DFT (r2SCAN) run on amorphous Al55Ta45 oxide (remark: a learned potential made the glass) finished: formation energy per atom = -3.042 eV per atom
DFT (r2SCAN) run on Si₂₈.₆Y₁₁.₇O₂₉.₉N₂₉.₉ glass (remark: a learned potential made the glass) finished: static k value = 11.0
DFT (r2SCAN) run on germanium-antimony-selenium glass (15 at.% Ge, 35 at.% Sb and 50 at.% Se) (remark: a learned potential made the glass) finished: static k value = 28.4
r2SCAN+rVV10 run on silver-arsenic-selenium glass (18 at.% Ag, 20 at.% As and 62 at.% Se) (remark: a learned potential made the glass) finished: gravimetric density = 5.422 g/cm^3, E = 24.9 GPa, mean coordination number = 3.15, average bond length = 2.563 Å, formation energy per atom = -0.00623 eV per atom
r2SCAN with HSE06's shift run on Ga₁₄.₁Zn₁₂.₉W₇.₆In₃.₄O₆₂ glass (remark: a learned potential made the glass) finished: refractive index at 633 nm = 1.942
r2SCAN with HSE06's shift run on amorphous Ge35Se65 (remark: a learned potential made the glass; this method failed a lab check: Tauc gap, between like materials) finished: calculated optical band gap E_g from the Tauc plot = 1.35 eV
DFT (r2SCAN) run on Si₁₈.₃Zr₈.₃Ti₆.₇O₆₆.₇ glass (remark: a learned potential made the glass) finished: static k value = 9.20
hybrid DFT (HSE06) run on gallium-germanium-arsenic-sulfur glass (15 at.% Ga, 40 at.% Ge, 5 at.% As and 40 at.% S) (remark: a learned potential made the glass) finished: calculated energy gap excluding band tails = 1.95 eV
hybrid DFT (HSE06) run on amorphous Ge33Si15Ga12S40 (remark: a learned potential made the glass) finished: calculated energy gap excluding band tails = 2.00 eV
DFT (r2SCAN) run on amorphous Zn42Ga29Ge29 oxide (remark: a learned potential made the glass) finished: static k value = 11.0
DFT (r2SCAN) run on Si₃₄.₉La₅.₇O₂₁.₄N₃₈ glass (remark: a learned potential made the glass) finished: static k value = 10.5
r2SCAN+rVV10 run on amorphous H34C31Si20N15 at 2.507 g/cm³ (remark: a learned potential made the glass) finished: E = 203 GPa, mean coordination number = 3.67, average bond length = 1.724 Å, formation energy per atom = -0.207 eV per atom, pressure P = 8.3 GPa
r2SCAN+rVV10 run on Si₃₂.₄Mg₈.₁O₃₂.₇N₂₆.₈ glass (remark: a learned potential made the glass) finished: gravimetric density = 2.836 g/cm^3, E = 152 GPa, cation coordination number (mean) = 4.19, average bond length = 1.792 Å, formation energy per atom = -2.05 eV per atom
DFT (r2SCAN) run on B₁₈.₉Si₁₃.₆Al₃Ca₂.₃O₆₂.₃ glass (remark: a learned potential made the glass) finished: static k value = 4.34
r2SCAN+rVV10 run on IGO glass (In:Ga = 62:38) (remark: a learned potential made the glass) finished: gravimetric density = 6.366 g/cm^3, E = 112 GPa, cation coordination number (mean) = 5.24, average bond length = 2.072 Å, formation energy per atom = -1.87 eV per atom
DFT (r2SCAN) run on Zn₃₀.₈Ge₁₀.₆In₂.₆O₅₅.₉ glass (remark: a learned potential made the glass) finished: static k value = 11.6